DFT results

We ran r2SCAN+rVV10 on a freestanding (100)-oriented Hf₀.₅Zr₀.₅O₂ thin film 6 cation layers thick, cut from the ferroelectric orthorhombic Pca2_1 phase (polar axis along c, alternating Hf and Zr planes, 1 H₂O adsorbed per 26 Å² surface cell on each side) (remark: not checked against measurements) and found that its ⟨d_bond⟩ in cation layer 1 from the P+ face is 2.112 angstrom, its ⟨d_bond⟩ in cation layer 2 from the P+ face is 2.133 angstrom, its ⟨d_bond⟩ in cation layer 3 from the P+ face is 2.137 angstrom, its ⟨d_bond⟩ in cation layer 4 from the P+ face is 2.137 angstrom, its ⟨d_bond⟩ in cation layer 5 from the P+ face is 2.132 angstrom and its ⟨d_bond⟩ in cation layer 6 from the P+ face is 2.108 angstrom.